Simulation summary

## Zr(NEtMe)4 adsorbed on amorphous SiO2 with 4.1 Si-CH3 per nm², molecularly adsorbed at 0.69 per nm²
HSE06-D3//r²SCAN+rVV10 results
remark: not checked against measurements; one small patch, and a learned potential made the glass
E_ad (negative values indicate attraction to the surface): -1.03 eV

## Al(Me-amd)(C2H5)2 surface species on Al/Co-terminated CoAl(110), Me-amd: N,N'-dimethylacetamidinate
r²SCAN+rVV10//rev-vdW-DF2 results
remark: the same calculation in rev-vdW-DF2 missed its lab check; the slab's lower magnetic state isn't used
adsorption energy, with more negative values meaning stronger binding: -2.20 eV
formation energy (reference phases: Al(s), CH4(g), NH3(g), H2(g)): 4.82 eV

## BCl3 adsorbed on OH/H2O-terminated GaN(0001), 3 OH and 1 H2O per 4 top Ga atoms, molecularly adsorbed at 0.95 per nm²
HSE06-D3//r²SCAN+rVV10 results
remark: not checked against measurements; the slab has an unscreened polarization field; the surface is metastable, as it has a lower form; at best metastable, as a reacted form is lower in r2SCAN+rVV10; a bond of the surface opens
E_ad (negative values indicate attraction to the surface): -1.88 eV

## MeSH adsorbed on bare Cu(111), molecularly adsorbed at 1.14 per nm²
r²SCAN+rVV10 results
remark: this method missed its lab check
E_ad (negative values indicate attraction to the surface): -0.86 eV

## SiH4/monoclinic HfO2(001) adsorption system, bare surface, molecularly adsorbed at 0.95 per nm²
rev-vdW-DF2//r²SCAN+rVV10 results
remark: not checked against measurements; the surface is metastable, as it has a lower form; at best metastable, as a reacted form is lower in r2SCAN+rVV10; a bond of the surface opens
E_ad (negative values indicate attraction to the surface): -1.21 eV

## BH3(ads) on Br-precovered Mo(110) with an Br areal density of 6.2 × 10^14 cm⁻², 1.12 nm² surface supercell
optB88-vdW//rev-vdW-DF2 results
remark: the same calculation in rev-vdW-DF2 missed its lab check on clean surfaces
adsorption energy, with more negative values meaning stronger binding: -2.17 eV
change in adsorbate binding energy from the clean surface (positive = weakened, negative = strengthened): 0.64 eV

## atomic O adsorbed on fluorinated α-Al2O3(0001), with 15.3 bridging F per nm², adsorbate surface density 0.73 × 10¹⁸ m⁻²
r²SCAN+rVV10 results
remark: not checked against measurements; at best metastable, as a reacted form is lower in r2SCAN+rVV10
E_ad (negative values indicate attraction to the surface): -0.10 eV
E(adsorbate/surface) − E(surface) − ½E(O2): 2.74 eV

## benzotriazole adsorbed on W(110), with half a layer of O in threefold hollows (2×1), molecularly adsorbed at 0.88 per nm²
vdW-DF2 results
remark: not checked against measurements
E_ad (negative values indicate attraction to the surface): -1.37 eV

## CH3 on Al/Sc-terminated Al3Sc(111) with 16.4 preadsorbed Al atoms/nm², 1.16 nm² surface supercell
r²SCAN+rVV10//rev-vdW-DF2 results
remark: the same calculation in rev-vdW-DF2 missed its lab check on clean surfaces; the surface itself rearranges
adsorption energy, with more negative values meaning stronger binding: -2.29 eV
change in adsorbate binding energy from the clean surface (positive = weakened, negative = strengthened): -0.22 eV

## DMATMS adsorbed on the bare Pt(111) surface, molecularly adsorbed at 0.94 per nm²
vdW-DF2 results
remark: the same calculation in r2SCAN+rVV10 missed its lab check
E_ad (negative values indicate attraction to the surface): -0.89 eV

## cyclo[CH2CH2CH2CH2CH2CH2] adsorbed on Co(0001)
RPBE//rev-vdW-DF2 results
remark: the same calculation in rev-vdW-DF2 missed its lab check
adsorption energy, with more negative values meaning stronger binding: 0.38 eV
formation energy w.r.t. CH4(g) + H2(g): 5.10 eV

## Ir(CH2CHCH2)3(ads) on IrSi(011) (b < a < c setting) with outermost Si layer
r²SCAN+rVV10//rev-vdW-DF2 results
remark: the same calculation in rev-vdW-DF2 missed its lab check
adsorption energy, with more negative values meaning stronger binding: -2.62 eV
E_f [reference phases: Ir(s), CH4(g), H2(g)]: 9.20 eV

## H2O2 on the Si(100)-(2×1):H surface, one H on every dimer atom, molecularly adsorbed at 0.85 per nm²
RPBE-D3//r²SCAN+rVV10 results
remark: not checked against measurements; at best metastable, as a reacted form is lower in r2SCAN+rVV10
E_ad (negative values indicate attraction to the surface): -0.21 eV

## CF3COOH/β-Mo2N(001) (clean surface), molecularly adsorbed at 0.69 per nm²
rev-vdW-DF2 results
remark: the same calculation in r2SCAN+rVV10 missed its lab check; the surface is metastable, as it has a lower form
E_ad (negative values indicate attraction to the surface): -2.17 eV

## aniline adsorbed on hydroxylated wurtzite ZnO(0001), with 5.6 bridging OH per nm², molecularly adsorbed at 0.92 per nm²
ωB97M-V//r²SCAN+rVV10 results
remark: not checked against measurements; the slab has an unscreened polarization field; a bond of the surface opens
E_ad (negative values indicate attraction to the surface): -1.67 eV

## HfCl4/monolayer MoS2, freestanding, molecularly adsorbed at 0.72 per nm²
ωB97M-V//r²SCAN+rVV10 results
remark: not checked against measurements
E_ad (negative values indicate attraction to the surface): -0.54 eV

## atomic Br adsorbed on bare CoSi2(111), ending in a Si-Co-Si trilayer, adsorbate surface density 0.91 × 10¹⁸ m⁻²
vdW-DF2 results
remark: not checked against measurements
E_ad (negative values indicate attraction to the surface): -2.35 eV
E(adsorbate/surface) − E(surface) − ½E(Br2): -1.29 eV

## RuF3 adsorbate on Al-terminated RuAl(100) bearing 4.7 I atoms nm⁻², 1.07 nm² surface supercell
RPBE//rev-vdW-DF2 results
remark: the same calculation in rev-vdW-DF2 missed its lab check on clean surfaces
adsorption energy, with more negative values meaning stronger binding: -4.96 eV

## Al(CH3)2Cl adsorbed on Al/Ni-terminated NiAl(110) precovered with 8.5 CO per nm², 0.94 nm² cell
RPBE//rev-vdW-DF2 results
remark: the same calculation in rev-vdW-DF2 missed its lab check on clean surfaces
adsorption energy, with more negative values meaning stronger binding: 0.94 eV

## CH2NH on Si/Ti-terminated Ti5Si3(0001)
r²SCAN+rVV10//rev-vdW-DF2 results
remark: the same calculation in rev-vdW-DF2 missed its lab check; run without spin, with rev-vdW-DF2's change with spin added; the program warned about an electronic state
adsorption energy, with more negative values meaning stronger binding: -3.00 eV
E_form (ref. CH4(g), NH3(g), H2(g)): -0.32 eV

## AlMe2Cl adsorbed on bare monoclinic ZrO2(-111), molecularly adsorbed at 0.75 per nm²
HSE06-D3//r²SCAN+rVV10 results
remark: not checked against measurements; counts from the monomer, though the vapour can be largely dimers
E_ad (negative values indicate attraction to the surface): -3.02 eV

## RuO4 on Ta-ended bare θ-TaN(0001), molecularly adsorbed at 1.12 per nm²
r²SCAN+rVV10 results
remark: this method missed its lab check; partly dissociated, with a bond stretched by over 18%; the surface is metastable, as it has a lower form; at best metastable, as a reacted form is lower in r2SCAN+rVV10
E_ad (negative values indicate attraction to the surface): -10.16 eV

## benzene adsorbed on bare anatase TiO2(101), molecularly adsorbed at 0.86 per nm²
rev-vdW-DF2//r²SCAN+rVV10 results
E_ad (negative values indicate attraction to the surface): -0.49 eV

## AlMe3 adsorbed on bare β-Si3N4(0001), molecularly adsorbed at 0.67 per nm²
HSE06-D3//r²SCAN+rVV10 results
remark: not checked against measurements; counts from the monomer, though the vapour can be largely dimers; the surface is metastable, as it has a lower form; at best metastable, as a reacted form is lower in r2SCAN+rVV10
E_ad (negative values indicate attraction to the surface): -3.17 eV

## HfCl4 adsorbed on bare GaAs(110), coverage 0.74 per nm², intact
ωB97M-V//r²SCAN+rVV10 results
remark: the same calculation in r2SCAN+rVV10 missed its lab check
E_ad (negative values indicate attraction to the surface): -1.28 eV

## imidazole adsorbed on TiN(111), with a full layer of O in the places of the next N, and H on one O in three, molecularly adsorbed at 1.08 per nm²
rev-vdW-DF2 results
remark: not checked against measurements; an idealized termination
E_ad (negative values indicate attraction to the surface): -0.76 eV

## atomic Cl adsorbed on hydroxylated β-Ga2O3(010), with 5.8 terminal OH and 5.8 bridging OH per nm², adsorbate surface density 0.73 × 10¹⁸ m⁻²
r²SCAN+rVV10 results
remark: not checked against measurements
E_ad (negative values indicate attraction to the surface): -1.00 eV
E(adsorbate/surface) − E(surface) − ½E(Cl2): 0.31 eV

## CH3CCH adsorbed on the Rh(211) surface
rev-vdW-DF2 results
remark: this method missed its lab check
adsorption energy, with more negative values meaning stronger binding: -3.10 eV
formation energy w.r.t. CH4(g) + H2(g): 1.74 eV

## HCl adsorbed on the hydroxylated bixbyite In2O3 (111) surface (3.4 bridging OH nm⁻²), molecularly adsorbed at 0.56 per nm²
RPA+rSE@PBEsol//r²SCAN+rVV10 results
remark: not checked against measurements; at best metastable, as a reacted form is lower in r2SCAN+rVV10
E_ad (negative values indicate attraction to the surface): -0.25 eV

## I adatom on Si-terminated tetragonal MoSi2(112) at an initial O coverage of 12.1 nm⁻², 1.24 nm² surface supercell
RPBE//rev-vdW-DF2 results
remark: the same calculation in rev-vdW-DF2 missed its lab check on clean surfaces; the surface itself rearranges; the layer has a lower arrangement that the search missed; may include a further rebuilding of the surface
adsorption energy, with more negative values meaning stronger binding: -1.66 eV
change in adsorbate binding energy from the clean surface (positive = weakened, negative = strengthened): 0.66 eV

## Ru(C6H6)(chd) adsorbed on Ru(0001) precovered with 7.5 NH per nm², 1.59 nm² cell, chd: 1,3-cyclohexadiene
RPBE//rev-vdW-DF2 results
remark: the same calculation in rev-vdW-DF2 missed its lab check on clean surfaces
adsorption energy, with more negative values meaning stronger binding: 0.32 eV

## HCN/RhSi(011) (MnP-type, Si-terminated, axes b < a < c)
RPBE//rev-vdW-DF2 results
remark: the same calculation in rev-vdW-DF2 missed its lab check
adsorption energy, with more negative values meaning stronger binding: -0.48 eV
E_form (ref. CH4(g), NH3(g), H2(g)): 2.72 eV